Simulation summary

| Formula | Space group | Case | Functional | Result | observed |
|---|---|---|---|---|---|
| orthorhombic Ga4AlP4As | #44 | - | DFT (PBEsol) | bulk modulus K 82 GPa | - |
| ZrPtSi | Pnma | (001) surface, 11.4 Å film | DFT (PBE) | work function Φ 3.84 eV | - |
| Al3P2As | P3m1 | (11-20) surface, 5.9 Å film | PBE+D3(BJ) | calculated smallest direct gap 0.434 eV | - |
| CuAu-ordered Ga2AsSb | #115 | neutral gallium-on-antimony antisite (Ga_Sb), 32-atom supercell at +2.4% equibiaxial strain parallel to (001), pure elements as reservoirs | PET-OMat-S (machine-learned potential) | formation enthalpy 1.13 eV | - |
| monoclinic BiSbSeTe2 | #10 | two-dimensional crystal, 1L | MS2 | E_vac − E_CBM 4.37 eV | - |
| t-zirconium dioxide (100) | - | 3.6 Å thin film | DFT (PBE) | E_vac − E_CBM 2.49 eV | ZrO2 (phase not stated): electron affinity = 2.5 eV |
| monoclinic InScO3 | #12 | - | DFT (PBEsol) | formation enthalpy -2.58 eV atom⁻¹ | - |
| Ta | Im-3m | (110) surface, 4.6 Å film | PET-MAD-S 1.6 (machine-learned potential) | surface formation energy 2.52 J/m^2 | Ta (bcc, Im-3m): mean surface energy = 2.8 J/m² |